First-principles data

LaPdAl (Pnma, orthorhombic)
functional: r²SCAN
interband ε2 (0.5 eV): 49
interband ε2 (0.75 eV): 46
interband ε2 (1 eV): 41
interband ε2 (1.25 eV): 38
interband ε2 (1.5 eV): 33
interband ε2 (2 eV): 19

LaAg4Zn2 (I4/mmm)
functional: r²SCAN
interband ε2 (3 eV): 9.0
interband ε2 (5 eV): 6.0